r²SCAN run on As₄Ni₈Pd₃ (Fm3̄m, No. 225), interstitial Zn (Znᵢ) (remark: with the framework broken) finished: E_b of one added Zn atom = -2.13 eV